According to HISS, the (11-20) surface of PdPt2NiGe2 (P3m1) (8.0 Å film) has an electron work function of 4.89 eV. According to r²SCAN, a (110)-oriented Ti2WAl surface (#123) (film 11.4 angstroms in thickness) has an electron work function of 4.59 eV. At the LDA level, a (001)-oriented Zr3Zn2O surface (#213) (film 5.4 angstroms in thickness) shows an electron work function of 3.71 eV. At the r2SCAN+SOC level, the (001) surface of Au6Ag5Ge (Immm) (6.1 Å film) shows an electron work function of 4.71 eV. At the HSE06 level, the P(S) defect (site 2 of 2) in a sheet of NiCuS4 (1/24 substitution) shows an electron work function of 5.29 eV. At the r²SCAN level, a (11-20)-oriented TaV3Ga2C2 surface (#156) (film 5.9 angstroms in thickness) shows an electron work function of 3.82 eV. According to PBEsol, the (001) surface of PdTeI (P42/mmc) (5.6 Å film) has an electron work function of 4.83 eV. At the HISS+SOC level, a (100)-oriented HfMoGe surface (#62) (film 10.4 angstroms in thickness) shows an electron work function of 3.10 eV. According to LDA, a (110)-oriented Ti2Ga3 surface (#83) (film 17.6 angstroms in thickness) has an electron work function of 3.88 eV. According to r2SCAN+D4, a (100)-oriented In2GaTe2Se surface (#107) (film 6.3 angstroms in thickness) has an electron work function of 4.52 eV. According to optB88-vdW, a (10-10)-oriented Y6GaSn2 surface (#189) (film 21.3 angstroms in thickness) has an electron work function of 2.41 eV. At the LDA level, a slab model of the (10-11) surface of AgCu2Sn4 (≈7-Å-thick layer with the outermost Sn substituted by Bi, indices in the ordered crystal's lattice basis) shows an electron work function of 4.26 eV. According to r²SCAN, a (100)-oriented ScZrTiAl surface (#129) (film 8.3 angstroms in thickness) has an electron work function of 3.52 eV. At the WC level, a (10-10)-oriented Rh2NiIn3 surface (#164) (film 7.8 angstroms in thickness) shows an electron work function of 4.29 eV. At the HSE06 level, a (001)-oriented Co5Ni2 surface (#12) (film 5.4 angstroms in thickness) shows an electron work function of 4.29 eV. At the LDA level, the (010) surface of GaAlAsSb (Cm) (10.6 Å film) shows an electron work function of 4.63 eV.